Simulation summary

We ran PBE on orthorhombic RuIr$_3$Si$_8$ (space group Cmmm, No. 65) (remark: doubtful: it includes the strain energy of another functional's geometry) and found that its formation energy is -0.36 eV atom⁻¹.
We ran LDA on cubic TiMo$_2$Al (space group Fm$\bar{3}$m, No. 225) and found that its ρ is 7.497 g/cm³, its average distance from each atom to its closest neighbor is 2.677 Å, its lattice parameter a is 6.183 Å and its average of the 8 shortest interatomic distances from the Mo site is 2.677 Å.